First-principles data

| Formula | Symmetry | Case | Theory | Remark | Result | expt. |
|---|---|---|---|---|---|---|
| HfSSe | P3m1 | - | PET-OMAD-S+D3(BJ) (machine-learned potential) | - | V/N 21.4 Å3/atom | - |
| Ni2Cu5 | C2/m | - | PET-OMat-S (machine-learned potential) | - | E_f 0.01 eV atom⁻¹ | - |
| TaSbNbVO10 | Pm | - | SCAN | doubtful: it includes the strain energy of another functional's geometry | enthalpy of mixing ΔH_mix from the Pm end members Ta2NbVO10 and Sb2NbVO10 1.888 meV/atom | - |
| YGa2 | P6/mmm | (11-20) slab, thickness t = 10.6 Å | PBEsol | - | computed electronic band gap 0.00 eV | bulk YGa2 (C32, P6/mmm): band gap 0 eV (a metal, no gap) |